In5AlP4As2 in P3m1 by GFN1-xTB (tight binding) -> single-crystal elastic constant C44 16.59 GPa, Poisson's ratio (Hill) 0.346, Vickers hardness (empirical model) 3.295 GPa, longitudinal wave velocity of the polycrystalline aggregate 4.452 km/s, isotropic aggregate VS 2.158 km/s, θD from the mean sound velocity 244.2 K
PbNbO3 in Pm-3m by r²SCAN -> crystal density 8.648 g/cm³, ⟨dNN⟩ 2.197 angstrom, lattice parameter a 4.058 angstrom, mean distance between the niobium site and the 6 closest atoms 2.029 angstrom
SnSi11 in P-4m2, +2% equibiaxial strain in (001) by r²SCAN -> lowest optical-branch frequency at the BZ center (negative for an imaginary mode) 73.42 cm-1
CaV2As2 in P-3m1, -0.75% equibiaxial strain in (0001) by rSCAN -> density of states N(E) averaged over approximately EF ± 0.2 eV 0.423 states/eV per atom
trigonal Te in P3121 by PET-OMat-S+D3(BJ) (machine-learned potential) -> lowest optical-branch frequency at the BZ center (negative for an imaginary mode) 80.91 cm-1
ordered Ga0.5Al0.5 in R-3m, (0001) in-plane biaxial strain of -3%, no out-of-plane cell relaxation by LDA+SOC -> calculated electronic band gap 0.00 eV
Ga2GeSiO7 in Cm by GGA-PBEsol -> cell volume per atom 11.0 A^3/atom
In3NP2 in P3m1 by GGA-PBE -> crystal density 5.095 g/cm³, ⟨dNN⟩ 2.384 angstrom, lattice parameter a 4.004 angstrom, length of lattice vector c 9.869 angstrom, mean first-shell distance ⟨R⟩ for the In site 2.444 angstrom
ordered Hf0.5Zr0.5O2 in P-4m2, +2.4% equibiaxial strain in (001) by HSE06@PBE -> calculated electronic band gap 5.80 eV
Hg6SSe5 in P3m1 by HSE06+D3(BJ) -> calculated electronic band gap 0.00 eV
hcp Re in P63/mmc, (11-20) in-plane biaxial strain of +3%, no out-of-plane cell relaxation by DFT-LDA (remark: doubtful) -> avg. Fermi velocity vF 4.784 10⁵ m/s
ordered Na0.5Li0.5S in P3m1 by GGA-PBEsol -> hole effective mass mh* harmonically averaged over directions 1.417 mₑ
Ga6InN7 in R-3m by PET-OMat-S (machine-learned potential) -> cell volume per atom 10.2 A^3/atom
ordered Zr0.5Ti0.5O2 in Pmn21, +1.6% equibiaxial strain in (010) by GGA-PBEsol -> lattice parameter a 3.954 angstrom, b lattice parameter 6.123 angstrom, length of lattice vector c 9.414 angstrom, crystal density 2.959 g/cm³, ⟨dNN⟩ 1.892 angstrom, d_min(Ti–first shell) 1.796 angstrom; vs experimental value: unstrained Zr0.5Ti0.5O2 (orthorhombic, Pbcn): density = 5.06 g/cm³
zinc-blende InAs in F-43m, -3% biaxial strain in the (001) plane by GGA-PBEsol -> E_strain 12.32 meV atom⁻¹, average in-plane normal stress (+ tensile, − compressive) -2.425 GPa
antiperovskite Co4N by SevenNet-l3i5 (machine-learned potential) -> shear modulus (VRH average) 46.46 GPa, VRH-averaged elastic modulus E 129.6 GPa, single-crystal elastic constant C11 268.6 GPa, single-crystal elastic constant C12 171.7 GPa, single-crystal elastic constant C44 45.20 GPa, Poisson's ratio (Hill) 0.394
Sn4Si4C5Ge3 in P3m1, -2.4% equibiaxial strain in (0001) by rev-vdW-DF2 -> ε⊥ (normal to the (0001) plane) 0.971 %
InGaPSb in Pmm2 by GGA-PBEsol -> crystal density 5.216 g/cm³, ⟨dNN⟩ 2.519 angstrom, lattice parameter a 4.186 angstrom, b lattice parameter 4.251 angstrom, length of lattice vector c 6.035 angstrom, mean distance between the phosphorus site and the 4 closest atoms 2.507 angstrom
Cr2SiO4 in Fddd by PBE+U -> maximum atom-resolved spin moment 3.604 μB
ordered FeSe0.5Te0.5, sheet by r²SCAN (remark: doubtful) -> density of states N(E) averaged over approximately EF ± 0.2 eV 0.792 states/eV per atom, DOS spin polarization near EF -47.58 %
GdTeO3F in P-1 by PBE+U -> lattice parameter a 4.526 angstrom, b lattice parameter 6.855 angstrom, length of lattice vector c 7.225 angstrom
Ga2AlAs3 in P63mc by HSE06@PBE -> calculated electronic band gap 1.50 eV
LiBiO3 in R-3c, at the lattice parameters of LiNbO3 by DFT-LDA -> ⟨dNN⟩ 1.800 angstrom, mean distance between the bismuth site and the 6 closest atoms 2.032 angstrom
NbP in I41md, +1.5% equibiaxial strain in (110) by SevenNet-0 (machine-learned potential) -> cell volume per atom 16.5 A^3/atom